Computed values

DFT-PBEsol run on intermetallic Mg2ScSn3 (Cmmm) finished: density of states within about 0.2 eV of the Fermi energy = 0.458 states/eV per atom
SOGGA run on intermetallic Mo3Co3Al2 (R32) finished: density of states within about 0.2 eV of the Fermi energy = 0.883 states/eV per atom